Compound & Symmetry & System & Functional & Remark & Result \\
\hline
Ni2Ge & Pnma & r2SCAN structure, axes b < a < c & r2SCAN + Boltzmann transport with a constant relaxation time & this method missed its lab check on Hall coefficients for a constant mean free path; the mean Hall coefficient's sign depends on the scattering that is assumed & ordinary weak-field Hall coefficient at 295 K (negative if electron-like) (field along a) 0.865 ×10⁻¹⁰ m³/C; ordinary weak-field Hall coefficient at 295 K (negative if electron-like) (field along b) -2.62 ×10⁻¹⁰ m³/C; ordinary weak-field Hall coefficient at 295 K (negative if electron-like) (field along c) 2.77 ×10⁻¹⁰ m³/C; ordinary weak-field Hall coefficient at 295 K (negative if electron-like) (averaged over directions) 0.338 ×10⁻¹⁰ m³/C \\
Lu5In3 & P63/mcm & r2SCAN structure & r2SCAN + SOC + Boltzmann transport with a constant mean free path & the same calculation in r2SCAN missed its lab check; a lower, magnetic state may exist; a component's sign depends on the scattering that is assumed & ordinary weak-field Hall coefficient at 295 K (negative if electron-like) (field along a) 3.82 ×10⁻¹⁰ m³/C; ordinary weak-field Hall coefficient at 295 K (negative if electron-like) (field along c) -3.03 ×10⁻¹⁰ m³/C; ordinary weak-field Hall coefficient at 295 K (negative if electron-like) (averaged over directions) 1.54 ×10⁻¹⁰ m³/C \\